Simulation summary

When N_Al in Al<sub>3</sub>Ta(110) (Al termination, depth 1.1 Å) (N shifts off the site during geometry optimization) is calculated with rev-vdW-DF2 (remark: this method missed its lab check on pure metals; metastable, as a structure with a displaced host atom lies lower), the substitution energy (N taken from gaseous NH3 minus 3/2 H2, Al returned to solid Al) is 2.11 eV and the segregation energy (from the like site 4.0 Å deep, negative if this site is favored) is 0.42 eV.

We ran PBE0-D3(BJ)//ωB97X-D3(BJ) on the vapor-phase elimination of atomic O from P(O)H to give PH (remark: not checked against measurements) and found that its bond dissociation energy at 0 K is 5.57 eV.